Calculated properties

## Ru(0001), with a full layer of H in fcc hollows, Si atom (in a molecule with no bond to the surface; bonded to N and 3 C) of intact adsorbed SiMe3(NEt2), coverage 0.99 per nm²
PBEsol ΔSCF on r2SCAN+rVV10 geometries results
remark: not checked against measurements; at best metastable, as a reacted form is lower; the hole is probably overscreened in this small cell
core-level Si 2p3/2 binding-energy shift (relative to Si bonded to N and 3 C in gaseous SiMe3(NEt2), after adding the adsorbate-free surface's work function): -0.62 eV

## bare bixbyite In2O3(111), Si atom (bonded to 2 N and 2 C) of intact adsorbed SiMe2(NMe2)2, coverage 0.56 per nm²
r2SCAN ΔSCF on r2SCAN+rVV10 geometries results
remark: not checked against measurements
Si 2p3/2 core-electron binding energy shift (ΔCEBE) relative to Si attached to 2 N and 2 C in gaseous (Me2N)2SiMe2: 1.14 eV
initial-state part of the Si 2p3/2 shift (relative to Si bonded to 2 N and 2 C in gaseous SiMe2(NMe2)2): 2.27 eV
final-state (screening) part of the Si 2p3/2 shift (relative to Si bonded to 2 N and 2 C in gaseous SiMe2(NMe2)2): -1.13 eV

## Ir(111)-(2×2) with 0.25 ML of O in fcc sites, Si atom (bonded to 3 H and N) of intact adsorbed SiH3(NMe2), areal coverage of 0.98 per square nanometer
PBEsol ΔSCF on r2SCAN+rVV10 geometries results
remark: not checked against measurements; at best metastable, as a reacted form is lower
core-level Si 2p3/2 binding-energy shift (relative to Si bonded to 3 H and N in gaseous SiH3(NMe2), after adding the adsorbate-free surface's work function): -0.38 eV

## gaseous dichlorodimethylsilane (SiMe2Cl2), Si atom (bonded to 2 C and 2 Cl), isolated molecule
all-electron r2SCAN ΔSCF on r2SCAN+rVV10 geometries results
Si 2p3/2 CLS relative to Si coordinated to 4 H in an isolated SiH₄ molecule: 0.82 eV

## bare monoclinic HfO2(001), Si atom (in C6H16NSi; bonded to 2 H and N, and to O of the surface) of reacted SiH3(NiPr2) (split into C6H16NSi (on Hf and O) and H (on Hf)), coverage 0.95 per nm²
PBEsol ΔSCF on r2SCAN+rVV10 geometries results
remark: not checked against measurements; the surface is metastable, as it has a lower form; other products may be lower
Si 2p3/2 core-level shift (CLS) referenced to Si coordinated by 3 H and N in gas-phase SiH₃(NiPr₂): 0.64 eV

## adsorbate-free (100) surface of Si₀.₅Ge₀.₅ with p(2×2)-ordered tilted dimers, Si atom (in Cl5Si2; bonded to 2 Cl and Si, and to Ge of the surface) of reacted Si2Cl6 (split into Cl5Si2 (on Ge) and Cl (on Si)), areal coverage of 0.82 per square nanometer
PBEsol ΔSCF on r2SCAN+rVV10 geometries results
remark: not checked against measurements; one random arrangement of the alloy; other products may be lower
Si 2p3/2 core-electron binding energy shift (ΔCEBE) relative to Si bound to 3 Cl and Si in an isolated Si₂Cl₆ molecule: -2.51 eV

## clean anatase TiO₂(101) surface, Si atom (bonded to 3 H and N; one of 3 alike) of intact adsorbed trisilylamine, areal coverage of 0.86 per square nanometer
PBEsol ΔSCF on r2SCAN+rVV10 geometries results
remark: not checked against measurements; at best metastable, as a reacted form is lower
Si 2p3/2 core-level shift (CLS) referenced to Si coordinated by 3 H and N in gas-phase SiH₃(NSi₂H₆): -0.39 eV

## bare Ta(110), Si atom (bonded to 4 Ta of the surface) of reacted Si2Cl6 (split into ClSi (on Ta), 5 × Cl (on Ta) and Si (on Ta)), coverage 0.81 per nm²
RPBE ΔSCF on r2SCAN+rVV10 geometries results
remark: not checked against measurements; other products may be lower
Si 2p3/2 binding energy shift with respect to Si bound to 3 Cl and another Si in gaseous Si₂Cl₆ (adsorbate-free surface's work function added): -6.38 eV

## bare (001) surface of C54-TiSi₂, Si atom (bonded to 3 H and N, and to Ti of the surface) of intact adsorbed SiH3(NiPr2), areal coverage of 0.64 per square nanometer
RPBE ΔSCF on r2SCAN+rVV10 geometries results
remark: not checked against measurements; the thin slab distorts; the surface is metastable, as it has a lower form; a bond of the surface opens
ΔBE(Si 2p3/2) vs. Si bonded to 3 H and N in SiH₃(NiPr₂)(g) (adsorbate-free surface work function added): -2.41 eV

## 0.5 ML O(3-fold hollow)/Mo(110)-(2×1), Si atom (bonded to 4 O) of intact adsorbed Si(OEt)4, areal coverage of 0.89 per square nanometer
PBEsol ΔSCF on r2SCAN+rVV10 geometries results
remark: not checked against measurements; at best metastable, as a reacted form is lower
core-level Si 2p3/2 binding-energy shift (relative to Si bonded to 4 O in gaseous Si(OEt)4, after adding the adsorbate-free surface's work function): 0.56 eV

## TiN(111), with a full layer of NH in the places of the next N, Si atom (in C4H12NSi; bonded to 2 H and N, and to N of the surface) of the adsorbed product of the step N-H* + SiH2(NEt2)2 → N-SiH2(NEt2)* + HNEt2, coverage 1.08 per nm²
PBEsol ΔSCF on r2SCAN+rVV10 geometries results
remark: not checked against measurements; an idealized termination; the product may have lower forms; the hole is probably overscreened in this small cell
core-level Si 2p3/2 binding-energy shift (relative to Si bonded to 2 H and 2 N in gaseous SiH2(NEt2)2, after adding the adsorbate-free surface's work function): -2.43 eV

## clean (111) surface of copper, Si atom (in BrH2Si; bonded to 2 H and Br, and to 3 Cu of the surface) of reacted SiH2Br2 (split into BrH2Si (on Cu) and Br (on Cu)), areal coverage of 1.14 per square nanometer
RPBE ΔSCF on r2SCAN+rVV10 geometries results
remark: not checked against measurements; other products may be lower
vacuum-referenced Si 2p3/2 binding-energy shift (work function of the adsorbate-free surface added) vs. gas-phase SiH₂Br₂ (Si bonded to 2 H and 2 Br): -3.49 eV

## clean (010)-oriented NiSi surface (Pnma convention, b shorter than a and c), Si atom (bonded to 4 I, and to Si of the surface) of intact adsorbed SiI4, areal coverage of 0.89 per square nanometer
PBEsol ΔSCF on r2SCAN+rVV10 geometries results
remark: not checked against measurements; the thin slab distorts; the surface is metastable, as it has a lower form; partly dissociated, with a bond stretched by over 18%; at best metastable, as a reacted form is lower
XPS chemical shift of Si 2p3/2 vs. Si bonded to 4 I in SiI₄(g) (adsorbate-free surface work function added): -3.12 eV

## bare Al(111), Si atom (in SiH2; bonded to 2 H, and to 2 Al of the surface) of the adsorbed product of the step SiH3* → SiH2* + H* (earlier: SiH4 dissociates at its bond to H), coverage 0.91 per nm²
PBEsol ΔSCF on r2SCAN+rVV10 geometries results
remark: not checked against measurements; the product may have lower forms
XPS chemical shift of Si 2p3/2 vs. Si bonded to 4 H in SiH₄(g) (adsorbate-free surface work function added): -3.99 eV

## pristine AlN (101̄0) facet, Si atom (bonded to 2 H and 2 I, and to N of the surface) of intact adsorbed SiH2I2, areal coverage of 1.08 per square nanometer
HSE06 ΔSCF on r2SCAN+rVV10 geometries results
remark: not checked against measurements; at best metastable, as a reacted form is lower
EB(Si 2p3/2) − EB(Si 2p3/2, Si bonded to 2 H and 2 I in SiH₂I₂ gas): -1.15 eV

## bare Pt(111), Si atom (bonded to 3 C and Cl) of intact adsorbed SiMe3Cl, coverage 0.94 per nm²
PBEsol ΔSCF on r2SCAN+rVV10 geometries results
remark: not checked against measurements; at best metastable, as a reacted form is lower
work-function-corrected Si 2p3/2 BE shift (adsorbate-free surface Φ added) relative to Si bonded to 3 C and Cl in gas-phase TMSCl: -0.49 eV

## NH₂/NH-terminated β-Si₃N₄(0001) with 6.0 NH₂ nm⁻² and 6.0 NH nm⁻², Si atom (in C4H13N2Si; bonded to H and 2 N, and to N of the surface) of the adsorbed product of the step N-SiH2(NEt2)* + NH2 → N-SiH(NH2)(NEt2)* + H (earlier: SiH2(NEt2)2 binds at N-H and loses NEt2 as HNEt2), areal coverage of 0.67 per square nanometer
HSE06 ΔSCF on r2SCAN+rVV10 geometries results
remark: not checked against measurements; the product may have lower forms
Si 2p3/2 chemical shift relative to Si bonded to 2 H and 2 N in gaseous bis(diethylamino)silane: -1.03 eV

## Ge(100)-(2×1) slab with one OH at the same end of every dimer in a row and one H at the opposite end, Si atom (in Cl2HSi; bonded to H and 2 Cl, and to O of the surface) of reacted SiH2Cl2 (split into Cl2H2OSi (with OH from the slab, with no bond to the surface) and H (on Ge)), areal coverage of 0.78 per square nanometer
PBEsol ΔSCF on r2SCAN+rVV10 geometries results
remark: not checked against measurements; other products may be lower
EB(Si 2p3/2) − EB(Si 2p3/2, Si bonded to 2 H and 2 Cl in SiH₂Cl₂ gas): -1.27 eV

## distorted form of the adsorbate-free c-TaN(100) surface, Si atom (bonded to 2 H and 2 N, and to N of the surface) of intact adsorbed SiH2(NHtBu)2, areal coverage of 0.65 per square nanometer
PBEsol ΔSCF on r2SCAN+rVV10 geometries results
remark: not checked against measurements; the thin slab distorts; the surface is metastable, as it has a lower form; the slab is probably too thin, so it may be 0.4 eV off
core-level Si 2p3/2 binding-energy shift (relative to Si bonded to 2 H and 2 N in gaseous SiH2(NHtBu)2, after adding the adsorbate-free surface's work function): -0.52 eV

## hydroxylated α-Al₂O₃(0001) termination with 15.3 μ-OH/nm², Si atom (in a molecule with no bond to the surface; bonded to N and 3 C) of intact adsorbed SiMe3(NMe2), areal coverage of 0.73 per square nanometer
HSE06 ΔSCF on r2SCAN+rVV10 geometries results
remark: not checked against measurements
Si 2p3/2 core-level shift (CLS) referenced to Si with one N and 3 C neighbors in the free SiMe3(NMe2) molecule: -0.59 eV

## clean (110) surface of tungsten, Si atom (in SiH; bonded to H, and to 3 W of the surface) of the adsorbed product of the step SiH3(NiPr2) → SiH3* + NiPr2*, areal coverage of 0.88 per square nanometer
RPBE ΔSCF on r2SCAN+rVV10 geometries results
remark: not checked against measurements; the product may have lower forms
ΔBE(Si 2p3/2) vs. Si bonded to 3 H and N in SiH₃(NiPr₂)(g) (adsorbate-free surface work function added): -1.89 eV

## (0001)-oriented hexagonal La₂O₃ with a hydroxylated surface carrying 10.0 OH sites per nm², Si atom (in C3H9Si; bonded to 3 C, and to O of the surface) of reacted SiMe3Cl (split into C3H9Si (on O) and Cl (on La)), areal coverage of 0.83 per square nanometer
HSE06 ΔSCF on r2SCAN+rVV10 geometries results
remark: not checked against measurements; one of several forms of this termination; the surface is metastable, as it has a lower form; other products may be lower; a little less sure, as it converged slowly
core-level shift (CLS) of Si 2p3/2 relative to the Si atom with 3 C and one Cl as nearest neighbors in the free Me3SiCl molecule: -2.65 eV

## pristine MgO (100) facet, Si atom (bonded to 3 H and N, and to O of the surface) of intact adsorbed SiH3(NMe2), areal coverage of 0.71 per square nanometer
PBEsol ΔSCF on r2SCAN+rVV10 geometries results
remark: not checked against measurements
core-level Si 2p3/2 binding-energy shift (relative to Si bonded to 3 H and N in gaseous SiH3(NMe2)): -1.42 eV